rhombohedral CaCuCl$_6$ (R$\bar{3}$)
functional: r2SCAN
remark: doubtful: it includes the strain energy of another functional's geometry
formation energy: -1.09 eV atom⁻¹

tetragonal Sc$_3$B$_2$N$_5$ (I$\bar{4}$m2)
functional: r2SCAN
formation energy: -1.08 eV atom⁻¹

CaSn2S3 (P-3m1)
functional: PBEsol
formation energy: -1.01 eV atom⁻¹

CrB-type LaGa
functional: PBEsol
formation energy: -0.59 eV atom⁻¹

orthorhombic Hf$_2$TiCrN$_4$ (Imma), Imma-ordered, unlike-pair fraction 46%
functional: MACE-MPA-0 (machine-learned potential)
formation energy: -1.41 eV atom⁻¹

rhombohedral InAl$_3$BAs$_5$ (R3m)
functional: r2SCAN+rVV10
remark: doubtful: it includes the strain energy of another functional's geometry
formation energy: -0.28 eV atom⁻¹

rhombohedral As$_2$S$_2$Se (R$\bar{3}$m)
functional: LDA
formation energy: -0.20 eV atom⁻¹

Pb5CdSn2Se8 (Cm)
functional: r2SCAN
formation energy: -0.60 eV atom⁻¹

cubic Ti$_3$InN (Pm$\bar{3}$m)
functional: LDA
formation energy: -1.22 eV atom⁻¹

orthorhombic RhCu$_5$ (Amm2)
functional: TM
remark: doubtful: it includes the strain energy of another functional's geometry
formation energy: 0.05 eV atom⁻¹

monoclinic Sb$_8$SeS$_5$Te$_6$ (Pm)
functional: rev-vdW-DF2
formation energy: -0.25 eV atom⁻¹

monoclinic La$_4$SbP$_2$Se (P2/m)
functional: HSE06
formation energy: -1.87 eV atom⁻¹